Relaxed structures from a DFT study of ZnSe (F-43m); in shear on (111) along [1-10]

They can include metastable forms, forms that only their symmetry keeps from distorting, and reference structures, such as a clean host or a free molecule. Many lattices were held, and may come from another functional.

The crystal (1 Se and 1 Zn atoms), relaxed in r2SCAN with its shear strain held at 1.4% and its other strains free:
2
Lattice="-1.9627 -1.1583 3.2722 2.0451 -1.1583 3.2722 0.055 2.3128 3.2722" pbc="T T T"
Se 0.037 -0.001 2.454
Zn 2.042 -1.158 3.272

The crystal (1 Se and 1 Zn atoms), relaxed in r2SCAN with its shear strain held at 3.5% and its other strains free:
2
Lattice="-1.9 -1.1658 3.2727 2.1039 -1.1658 3.2727 0.1397 2.3073 3.2727" pbc="T T T"
Se 0.091 -0.006 2.454
Zn 2.098 -1.166 3.273

The crystal (1 Se and 1 Zn atoms), relaxed in r2SCAN with its shear strain held at 7% and its other strains free:
2
Lattice="-1.7948 -1.1853 3.2729 2.2007 -1.1853 3.2729 0.2813 2.2913 3.2729" pbc="T T T"
Se 0.182 -0.019 2.453
Zn 2.19 -1.186 3.275

The crystal (1 Se and 1 Zn atoms), relaxed in r2SCAN with its shear strain held at 10.5% and its other strains free:
2
Lattice="-1.6861 -1.2193 3.2731 2.294 -1.2193 3.2731 0.4229 2.2648 3.2731" pbc="T T T"
Se 0.273 -0.042 2.451
Zn 2.279 -1.22 3.277

The crystal (1 Se and 1 Zn atoms), relaxed in r2SCAN with its shear strain held at 14% and its other strains free:
2
Lattice="-1.5766 -1.2643 3.2728 2.3851 -1.2643 3.2728 0.5659 2.2279 3.2728" pbc="T T T"
Se 0.363 -0.074 2.447
Zn 2.365 -1.266 3.28

The crystal (1 Se and 1 Zn atoms), relaxed in r2SCAN with its shear strain held at 17.5% and its other strains free:
2
Lattice="-1.4651 -1.3213 3.2711 2.473 -1.3213 3.2711 0.7101 2.1824 3.2711" pbc="T T T"
Se 0.453 -0.112 2.442
Zn 2.45 -1.324 3.282

The crystal (1 Se and 1 Zn atoms), relaxed in r2SCAN with its shear strain held at 21% and its other strains free:
2
Lattice="-1.3527 -1.3817 3.2659 2.5613 -1.3817 3.2659 0.8529 2.1331 3.2659" pbc="T T T"
Se 0.543 -0.154 2.434
Zn 2.534 -1.386 3.281

The crystal (1 Se and 1 Zn atoms), relaxed in r2SCAN with its shear strain held at 24.5% and its other strains free:
2
Lattice="-1.24 -1.4496 3.259 2.6497 -1.4496 3.259 0.9954 2.0747 3.259" pbc="T T T"
Se 0.633 -0.202 2.424
Zn 2.618 -1.454 3.279

The crystal (1 Se and 1 Zn atoms), relaxed in r2SCAN with its shear strain held at 28% and its other strains free:
2
Lattice="-1.1245 -1.5206 3.2499 2.7387 -1.5206 3.2499 1.1345 2.0134 3.2499" pbc="T T T"
Se 0.723 -0.251 2.411
Zn 2.702 -1.526 3.276

The crystal (1 Se and 1 Zn atoms), relaxed in r2SCAN with its shear strain held at 31.5% and its other strains free:
2
Lattice="-1.0073 -1.5896 3.2395 2.8306 -1.5896 3.2395 1.2689 1.9531 3.2395" pbc="T T T"
Se 0.814 -0.3 2.396
Zn 2.789 -1.596 3.273

The crystal (1 Se and 1 Zn atoms), relaxed in r2SCAN with its shear strain held at 35% and its other strains free:
2
Lattice="-0.8856 -1.6528 3.2289 2.9263 -1.6528 3.2289 1.3951 1.8965 3.2289" pbc="T T T"
Se 0.907 -0.344 2.379
Zn 2.878 -1.661 3.271

The crystal (1 Se and 1 Zn atoms), relaxed in r2SCAN with its shear strain held at 42% and its other strains free:
2
Lattice="-0.6232 -1.7532 3.2129 3.1353 -1.7532 3.2129 1.6109 1.8045 3.2129" pbc="T T T"
Se 1.101 -0.413 2.343
Zn 3.065 -1.765 3.28

The crystal (1 Se and 1 Zn atoms), relaxed in r2SCAN with its shear strain held at 45.5% and its other strains free:
2
Lattice="-0.4783 -1.7835 3.2038 3.2488 -1.7835 3.2038 1.6961 1.7789 3.2038" pbc="T T T"
Se 1.206 -0.431 2.318
Zn 3.16 -1.8 3.289

The crystal (1 Se and 1 Zn atoms), relaxed in r2SCAN with its shear strain held at 38.5% and its other strains free:
2
Lattice="-0.7579 -1.7087 3.221 3.0278 -1.7087 3.221 1.5096 1.8447 3.221" pbc="T T T"
Se 1.002 -0.383 2.362
Zn 2.971 -1.719 3.275

The crystal (1 Se and 1 Zn atoms), relaxed in PBEsol with its shear strain held at 1.4% and its other strains free:
2
Lattice="-1.952 -1.1518 3.2544 2.0339 -1.1518 3.2544 0.0548 2.3003 3.2544" pbc="T T T"
Se 0.037 -0.001 2.441
Zn 2.031 -1.152 3.254

The crystal (1 Se and 1 Zn atoms), relaxed in PBEsol with its shear strain held at 3.5% and its other strains free:
2
Lattice="-1.8897 -1.1589 3.2549 2.0923 -1.1589 3.2549 0.1391 2.2952 3.2549" pbc="T T T"
Se 0.091 -0.005 2.441
Zn 2.087 -1.159 3.255

The crystal (1 Se and 1 Zn atoms), relaxed in PBEsol with its shear strain held at 7% and its other strains free:
2
Lattice="-1.7848 -1.1775 3.255 2.1889 -1.1775 3.255 0.2794 2.2804 3.255" pbc="T T T"
Se 0.182 -0.018 2.439
Zn 2.178 -1.178 3.257

The crystal (1 Se and 1 Zn atoms), relaxed in PBEsol with its shear strain held at 10.5% and its other strains free:
2
Lattice="-1.6771 -1.2104 3.2551 2.2819 -1.2104 3.2551 0.4204 2.2542 3.2551" pbc="T T T"
Se 0.272 -0.04 2.437
Zn 2.266 -1.212 3.26

The crystal (1 Se and 1 Zn atoms), relaxed in PBEsol with its shear strain held at 14% and its other strains free:
2
Lattice="-1.5678 -1.2548 3.254 2.3722 -1.2548 3.254 0.5626 2.2189 3.254" pbc="T T T"
Se 0.362 -0.071 2.433
Zn 2.352 -1.257 3.262

The crystal (1 Se and 1 Zn atoms), relaxed in PBEsol with its shear strain held at 17.5% and its other strains free:
2
Lattice="-1.4568 -1.3089 3.2507 2.4599 -1.3089 3.2507 0.7056 2.1749 3.2507" pbc="T T T"
Se 0.452 -0.108 2.427
Zn 2.435 -1.312 3.262

The crystal (1 Se and 1 Zn atoms), relaxed in PBEsol with its shear strain held at 21% and its other strains free:
2
Lattice="-1.3453 -1.3708 3.2452 2.5469 -1.3708 3.2452 0.8487 2.1249 3.2452" pbc="T T T"
Se 0.542 -0.15 2.418
Zn 2.518 -1.375 3.261

The crystal (1 Se and 1 Zn atoms), relaxed in PBEsol with its shear strain held at 24.5% and its other strains free:
2
Lattice="-1.2322 -1.441 3.2384 2.6324 -1.441 3.2384 0.992 2.0655 3.2384" pbc="T T T"
Se 0.631 -0.199 2.408
Zn 2.599 -1.446 3.259

The crystal (1 Se and 1 Zn atoms), relaxed in PBEsol with its shear strain held at 28% and its other strains free:
2
Lattice="-1.1185 -1.5129 3.2274 2.7193 -1.5129 3.2274 1.1332 2.0047 3.2274" pbc="T T T"
Se 0.721 -0.249 2.393
Zn 2.682 -1.519 3.254

The crystal (1 Se and 1 Zn atoms), relaxed in PBEsol with its shear strain held at 31.5% and its other strains free:
2
Lattice="-1.0009 -1.5802 3.2153 2.81 -1.5802 3.2153 1.2665 1.9452 3.2153" pbc="T T T"
Se 0.812 -0.296 2.377
Zn 2.767 -1.587 3.25

The crystal (1 Se and 1 Zn atoms), relaxed in PBEsol with its shear strain held at 35% and its other strains free:
2
Lattice="-0.8787 -1.6442 3.2035 2.9044 -1.6442 3.2035 1.3916 1.8875 3.2035" pbc="T T T"
Se 0.905 -0.342 2.357
Zn 2.853 -1.653 3.249

The crystal (1 Se and 1 Zn atoms), relaxed in PBEsol with its shear strain held at 42% and its other strains free:
2
Lattice="-0.6132 -1.7479 3.1806 3.1089 -1.7479 3.1806 1.6051 1.7938 3.1806" pbc="T T T"
Se 1.1 -0.412 2.311
Zn 3.034 -1.761 3.255

The crystal (1 Se and 1 Zn atoms), relaxed in PBEsol with its shear strain held at 38.5% and its other strains free:
2
Lattice="-0.75 -1.7023 3.1915 3.003 -1.7023 3.1915 1.5061 1.8353 3.1915" pbc="T T T"
Se 1.001 -0.382 2.336
Zn 2.942 -1.713 3.25

The crystal (1 Se and 1 Zn atoms), relaxed in RPBE with its shear strain held at 1.4% and its other strains free:
2
Lattice="-2.0122 -1.1872 3.3546 2.0963 -1.1872 3.3546 0.0568 2.3712 3.3546" pbc="T T T"
Se 0.037 -0.001 2.516
Zn 2.094 -1.187 3.355

The crystal (1 Se and 1 Zn atoms), relaxed in RPBE with its shear strain held at 3.5% and its other strains free:
2
Lattice="-1.9475 -1.193 3.3551 2.1578 -1.193 3.3551 0.142 2.3668 3.3551" pbc="T T T"
Se 0.093 -0.005 2.516
Zn 2.153 -1.193 3.355

The crystal (1 Se and 1 Zn atoms), relaxed in RPBE with its shear strain held at 7% and its other strains free:
2
Lattice="-1.8384 -1.2106 3.3559 2.2586 -1.2106 3.3559 0.2843 2.3523 3.3559" pbc="T T T"
Se 0.186 -0.017 2.515
Zn 2.249 -1.211 3.358

The crystal (1 Se and 1 Zn atoms), relaxed in RPBE with its shear strain held at 10.5% and its other strains free:
2
Lattice="-1.7268 -1.2409 3.3569 2.3565 -1.2409 3.3569 0.4271 2.3279 3.3569" pbc="T T T"
Se 0.278 -0.037 2.514
Zn 2.342 -1.242 3.361

The crystal (1 Se and 1 Zn atoms), relaxed in RPBE with its shear strain held at 14% and its other strains free:
2
Lattice="-1.6127 -1.2827 3.3582 2.4518 -1.2827 3.3582 0.57 2.294 3.3582" pbc="T T T"
Se 0.371 -0.065 2.512
Zn 2.433 -1.285 3.365

The crystal (1 Se and 1 Zn atoms), relaxed in RPBE with its shear strain held at 17.5% and its other strains free:
2
Lattice="-1.4975 -1.3311 3.3579 2.546 -1.3311 3.3579 0.7129 2.2541 3.3579" pbc="T T T"
Se 0.463 -0.098 2.509
Zn 2.523 -1.335 3.368

The crystal (1 Se and 1 Zn atoms), relaxed in RPBE with its shear strain held at 21% and its other strains free:
2
Lattice="-1.3806 -1.3906 3.3567 2.6381 -1.3906 3.3567 0.8561 2.2046 3.3567" pbc="T T T"
Se 0.555 -0.139 2.504
Zn 2.611 -1.396 3.37

The crystal (1 Se and 1 Zn atoms), relaxed in RPBE with its shear strain held at 24.5% and its other strains free:
2
Lattice="-1.2635 -1.4526 3.3529 2.7306 -1.4526 3.3529 0.9989 2.1508 3.3529" pbc="T T T"
Se 0.647 -0.183 2.496
Zn 2.7 -1.459 3.371

The crystal (1 Se and 1 Zn atoms), relaxed in RPBE with its shear strain held at 28% and its other strains free:
2
Lattice="-1.1436 -1.5152 3.3473 2.8255 -1.5152 3.3473 1.1364 2.096 3.3473" pbc="T T T"
Se 0.741 -0.226 2.487
Zn 2.789 -1.523 3.371

The crystal (1 Se and 1 Zn atoms), relaxed in RPBE with its shear strain held at 31.5% and its other strains free:
2
Lattice="-1.0213 -1.5822 3.3417 2.9209 -1.5822 3.3417 1.2709 2.0374 3.3417" pbc="T T T"
Se 0.834 -0.273 2.477
Zn 2.879 -1.591 3.371

The crystal (1 Se and 1 Zn atoms), relaxed in RPBE with its shear strain held at 35% and its other strains free:
2
Lattice="-0.8953 -1.6472 3.3335 3.0187 -1.6472 3.3335 1.3995 1.9803 3.3335" pbc="T T T"
Se 0.929 -0.318 2.464
Zn 2.971 -1.658 3.37

The crystal (1 Se and 1 Zn atoms), relaxed in RPBE with its shear strain held at 42% and its other strains free:
2
Lattice="-0.6285 -1.7433 3.3234 3.2325 -1.7433 3.3234 1.6233 1.8949 3.3234" pbc="T T T"
Se 1.129 -0.383 2.44
Zn 3.16 -1.758 3.376

The crystal (1 Se and 1 Zn atoms), relaxed in RPBE with its shear strain held at 45.5% and its other strains free:
2
Lattice="-0.4882 -1.7667 3.3307 3.3526 -1.7667 3.3307 1.7152 1.8731 3.3307" pbc="T T T"
Se 1.245 -0.404 2.448
Zn 3.252 -1.778 3.38

The crystal (1 Se and 1 Zn atoms), relaxed in RPBE with its shear strain held at 38.5% and its other strains free:
2
Lattice="-0.7641 -1.6992 3.3278 3.1234 -1.6992 3.3278 1.5157 1.9333 3.3278" pbc="T T T"
Se 1.027 -0.353 2.451
Zn 3.065 -1.712 3.373
